Task: estimate the r2SCAN+rVV10 result for monoclinic Rb2AgU3Se8 (#8).
Answer: calculated whole band gap of the insulating spin 1.66 eV

Q: What does r2SCAN+U give for monoclinic CuV2(PO4)3 (#5)?
A: The calculated whole band gap of the insulating spin is 2.20 eV.

Q: What does r2SCAN give for NaTl3Tc2O8 (C2/m)?
A: The calculated whole band gap of the insulating spin is 2.77 eV.

Q: What does r2SCAN+U give for triclinic AgCu2NiCl6 (#2)?
A: The calculated whole band gap of the insulating spin is 2.42 eV.

Q: What does r2SCAN+U+rVV10 give for trigonal CsCaMn2Br8 (#147)?
A: The calculated whole band gap of the insulating spin is 4.69 eV.

Q: What does r2SCAN+rVV10 give for RaEuAgS3 (C2/m)?
A: The calculated whole band gap of the insulating spin is 1.89 eV.

Q: What does r2SCAN+rVV10 give for orthorhombic Ba3MnAs3 (#64)?
A: The calculated whole band gap of the insulating spin is 1.21 eV.

Task: estimate the r2SCAN result for BaEu2PtO5 (P-4b2).
Answer: calculated whole band gap of the insulating spin 3.36 eV

Q: What does r2SCAN give for Heusler Co2MnSb?
A: The calculated whole band gap of the insulating spin is 1.39 eV.

Q: What does r2SCAN+U+rVV10 give for KFe3Cl12 (R3c)?
A: The calculated whole band gap of the insulating spin is 2.81 eV.

Q: What does r2SCAN+rVV10 give for Rb3Ce3CrSe8 (R-3m)?
A: The calculated whole band gap of the insulating spin is 2.25 eV.

Q: What does r2SCAN+rVV10 give for orthorhombic RbCeFeS3 (#63)?
A: The calculated whole band gap of the insulating spin is 2.66 eV.

Q: What does r2SCAN give for monoclinic Na2YMnSe4 (#10)?
A: The calculated whole band gap of the insulating spin is 1.87 eV.

Q: What does r2SCAN+U give for monoclinic Li2Ni(PO4)2 (#8)?
A: The calculated whole band gap of the insulating spin is 6.37 eV.

Q: What does r2SCAN give for ThPaO4 (R-3m)?
A: The calculated whole band gap of the insulating spin is 4.68 eV.

Task: estimate the r2SCAN+rVV10 result for orthorhombic Rb2ReS4 (#62).
Answer: calculated whole band gap of the insulating spin 1.72 eV

Q: What does r2SCAN+U+rVV10 give for monoclinic AgCu2Br6 (#15)?
A: The calculated whole band gap of the insulating spin is 0.20 eV.

Q: What does r2SCAN+U+rVV10 give for cubic Cs4LiMn3Br12 (#229)?
A: The calculated whole band gap of the insulating spin is 3.78 eV.

Q: What does r2SCAN+U+rVV10 give for MoIBr3 (C2/m)?
A: The calculated whole band gap of the insulating spin is 2.53 eV.

Task: estimate the r2SCAN result for monoclinic Rb3AcF7 (#8).
Answer: calculated whole band gap of the insulating spin 7.02 eV

Task: estimate the r2SCAN result for RbNa2(CO3)2 (C2/m).
Answer: calculated whole band gap of the insulating spin 5.48 eV

Q: What does r2SCAN give for trigonal SrZrRuO6 (#163)?
A: The calculated whole band gap of the insulating spin is 1.76 eV.

Q: What does r2SCAN give for monoclinic NaAmBO3 (#12)?
A: The calculated whole band gap of the insulating spin is 4.62 eV.

Task: estimate the r2SCAN+U result for monoclinic K2BaV3F12 (#12).
Answer: calculated whole band gap of the insulating spin 6.32 eV

Task: estimate the r2SCAN+rVV10 result for trigonal Rb3AgMg2Br9 (#164).
Answer: calculated whole band gap of the insulating spin 3.36 eV

Task: estimate the r2SCAN+U+rVV10 result for rhombohedral LiV3Cl8 (#166).
Answer: calculated whole band gap of the insulating spin 5.01 eV

Task: estimate the r2SCAN result for CsCrPuO6 (Imma).
Answer: calculated whole band gap of the insulating spin 1.61 eV

Task: estimate the r2SCAN result for cubic Ba2ThIrO6 (#225).
Answer: calculated whole band gap of the insulating spin 3.07 eV

Q: What does r2SCAN give for cubic MgAlF6 (#225)?
A: The calculated whole band gap of the insulating spin is 9.10 eV.

Q: What does r2SCAN give for monoclinic Na3CdIn2O6 (#12)?
A: The calculated whole band gap of the insulating spin is 2.78 eV.